Simulation summary

PBEsol on r2SCAN+rVV10 geometries run on perovskite-type LaAlO3, I4/mcm phase, (001) film, biaxial strain of -1%, a ≤ b in pseudocubic notation (remark: not checked against measurements) finished: ⟨Z*aa⟩ of La = 4.38 e, avg. La Born effective charge (BEC, bb component) = 4.38 e, ⟨Z*cc⟩ of La = 4.60 e, ⟨Z*aa⟩ of Al = 2.91 e, avg. Al Born effective charge (BEC, bb component) = 2.91 e, ⟨Z*cc⟩ of Al = 2.91 e